| Crystal | Symmetry | experimental value | Theory | Formation energy from the elements [eV/atom] |
|---|---|---|---|---|
| Sc5Co4Au | P4/mmm | - | r2SCAN meta-GGA | -0.42 |
| K2PbUBr8 | P2/m | - | r2SCAN+U | -1.58 |
| IrLi5O5 | C2/m | - | r2SCAN meta-GGA | -1.72 |
| Cu2GaSeTe2 | Cc | - | r2SCAN+rVV10 | -0.30 |
| AsBa8I4P3 | R-3m | - | r2SCAN+rVV10 | -1.72 |
| AlCa2O6Ru | P4/mmm | - | r2SCAN meta-GGA | -2.54 |
| CoTh2 | C2/m | - | r2SCAN meta-GGA | -0.14 |
| F9Hg2K3Li | P-3m1 | - | r2SCAN meta-GGA | -2.29 |
| langbeinite-type Ba2O12Si3Zr2 | - | - | r2SCAN meta-GGA | -3.36 |
| Au2Ga2SnSr | P-3m1 | - | r2SCAN meta-GGA | -0.42 |
| Br9Cu2PdRb3 | P-3m1 | - | r2SCAN+rVV10 | -1.07 |
| Al3ClNa4O12Si3 | P-43n | formation enthalpy = -13458 kJ/mol for Na8Al6Si6O24Cl2 (sodalite, 298.15 K) | r2SCAN meta-GGA | -2.92 |
| AsAu14Sn | Amm2 | - | r2SCAN meta-GGA | 0.06 |
| AcRhAsN | P4/nmm | - | r2SCAN meta-GGA | -1.02 |
| VIrGe | F-43m | - | r2SCAN meta-GGA | -0.56 |
| HfNi2Pd | P4/mmm | - | r2SCAN meta-GGA | -0.56 |